Computed values

a-Ge11.9Ti7.3Nb2Te11.9O67; r²SCAN with HSE06's shift (remark: a learned potential made the glass); computed optical band gap (Tauc): 3.94 eV; refractive index at 633 nm: 2.073
amorphous B41Al33Si26 oxynitride with 25% N; r²SCAN with HSE06's shift (remark: a learned potential made the glass); computed optical band gap (Tauc): 5.57 eV; refractive index at 633 nm: 1.632
a-Si29.4Al4.8O65.9; r²SCAN with HSE06's shift (remark: a learned potential made the glass); computed optical band gap (Tauc): 7.25 eV; refractive index at 633 nm: 1.481
a-Si0.54Al0.46O1.49N0.18; r²SCAN with HSE06's shift (remark: a learned potential made the glass); computed optical band gap (Tauc): 6.01 eV; refractive index at 633 nm: 1.615
amorphous germanium-tellurium-selenium (44 at.% Ge, 45 at.% Te and 11 at.% Se); r²SCAN with HSE06's shift (remark: a learned potential made the glass; this method failed a lab check: Tauc gap, between like materials); computed optical band gap (Tauc): 0.419 eV
amorphous gallium-germanium-arsenic-selenium (18 at.% Ga, 25 at.% Ge, 27 at.% As and 30 at.% Se); r²SCAN with HSE06's shift (remark: a learned potential made the glass; this method failed a lab check: Tauc gap, between like materials); computed optical band gap (Tauc): 0.654 eV
a-Ta24.2Y4.2Al1.8O69.7; r²SCAN with HSE06's shift (remark: a learned potential made the glass); computed optical band gap (Tauc): 4.71 eV; refractive index at 633 nm: 2.075
a-Zr13.6Ta10.7Hf7.3O68.5; r²SCAN with HSE06's shift (remark: a learned potential made the glass); computed optical band gap (Tauc): 4.89 eV; refractive index at 633 nm: 2.138
a-Si24.8Al10.8Zr3.1O39.8N21.4; r²SCAN with HSE06's shift (remark: a learned potential made the glass); computed optical band gap (Tauc): 3.95 eV; refractive index at 633 nm: 1.804
amorphous germanium-arsenic-selenium (31 at.% Ge, 38 at.% As and 31 at.% Se); r²SCAN with HSE06's shift (remark: a learned potential made the glass; this method failed a lab check: Tauc gap, between like materials); computed optical band gap (Tauc): 0.830 eV
a-Y18.4Nb8.1La5.9Al4.4O63.2; r²SCAN with HSE06's shift (remark: a learned potential made the glass); computed optical band gap (Tauc): 4.73 eV; refractive index at 633 nm: 2.028
amorphous germanium-tellurium-selenium (34 at.% Ge, 50 at.% Te and 16 at.% Se); r²SCAN with HSE06's shift (remark: a learned potential made the glass; this method failed a lab check: Tauc gap, between like materials); computed optical band gap (Tauc): 0.676 eV
a-Hf18.9Al10.5Si5.6O64.9; r²SCAN with HSE06's shift (remark: a learned potential made the glass); computed optical band gap (Tauc): 5.67 eV; refractive index at 633 nm: 1.883
amorphous Si42Al23Zr23B12 oxynitride with 44% N; r²SCAN with HSE06's shift (remark: a learned potential made the glass); computed optical band gap (Tauc): 3.74 eV; refractive index at 633 nm: 1.973
amorphous Sb40Se47S13; r²SCAN with HSE06's shift (remark: a learned potential made the glass; this method failed a lab check: Tauc gap, between like materials); computed optical band gap (Tauc): 1.45 eV
a-Hf19.7Sr13.2La5.8O61.3; r²SCAN with HSE06's shift (remark: a learned potential made the glass); computed optical band gap (Tauc): 5.48 eV; refractive index at 633 nm: 1.947